DFT results

## Al(CH3)2Cp adsorbed on Al-terminated NiAl(100)
r2SCAN+rVV10//rev-vdW-DF2 results
remark: the same calculation in rev-vdW-DF2 missed its lab check on binding energies; an adsorbate's ring lies on the surface, and has nearly left its metal
free energy of adsorption with harmonic vibrational contributions at 200 °C and 10 Pa: -1.28 eV
free energy of adsorption with harmonic vibrational contributions at 300 °C and 10 Pa: -0.95 eV
free energy of adsorption with harmonic vibrational contributions at 400 °C and 10 Pa: -0.63 eV